BeAg2GeSe4 (space group I-4) by DFT (PBEsol) => formation energy -0.3 eV/atom
YHS<sub>2</sub> (space group Pmn2<sub>1</sub>, No. 31) by r2SCAN+D3(BJ) => formation energy -1.6 eV/atom
RhScLiSb (space group F-43m, No. 216) by DFT (PBEsol) => formation energy -0.9 eV/atom
ordered GaP<sub>0.6</sub>As<sub>0.4</sub> (space group C2, No. 5) by r2SCAN meta-GGA => formation energy -0.5 eV/atom
ordered Cs<sub>0.5</sub>Rb<sub>1.5</sub>Se (space group P-4m2, No. 115) by SevenNet-l3i5 (machine-learned potential) => formation energy -1.1 eV/atom
Ta<sub>3</sub>N<sub>2</sub> (space group R-3c, No. 167) by DFT-LDA => formation energy -1.3 eV/atom
Al<sub>2</sub>GaIn<sub>3</sub>N<sub>6</sub> (space group P3m1, No. 156) by SCAN+rVV10 => formation energy -0.6 eV/atom
Pb<sub>2</sub>SnIr<sub>3</sub> (space group R32, No. 155) by AM05 => formation energy 0.1 eV/atom
NbTl<sub>2</sub>FrSe<sub>4</sub> (space group I-42m, No. 121) by PBEsol+SOC (remark: doubtful: it includes the strain energy of another functional's geometry) => formation energy -0.7 eV/atom
PtCuAl2 (space group I-4m2) by r2SCAN+rVV10 => formation energy -0.6 eV/atom
ordered AlP<sub>0.25</sub>Sb<sub>0.75</sub> (space group R3m, No. 160) by r2SCAN meta-GGA => formation energy -0.3 eV/atom
In<sub>2</sub>Pt<sub>3</sub>Mg (space group P-3m1, No. 164) by rMS-RPBEl (remark: doubtful: it includes the strain energy of another functional's geometry) => formation energy -0.6 eV/atom
AlNa<sub>3</sub>P<sub>2</sub> (space group Ibam, No. 72) by PET-OMAD-S+D3(BJ) (machine-learned potential) => formation energy -0.5 eV/atom
BaVNiP2 (space group I-4m2) by SevenNet-0 (machine-learned potential) => formation energy -0.9 eV/atom
WVCN (space group Pmn2<sub>1</sub>, No. 31) by r2SCAN meta-GGA => formation energy -0.7 eV/atom
Ni2AgAl3 (space group P4/mmm) by r2SCAN meta-GGA => formation energy -0.5 eV/atom